Computed values

bare Ge(100), with buckled dimers (p(2×2)), Ta atom (bonded to 5 Cl, and to Ge of the surface) of intact adsorbed TaCl5, coverage 0.78 per nm² / r²SCAN ΔSCF on r²SCAN+rVV10 geometries (remark: not checked against measurements; less sure for a transition metal in a compound) / initial-state part of the Ta 4f7/2 shift (relative to Ta bonded to 5 Cl in gaseous TaCl5) -0.60 eV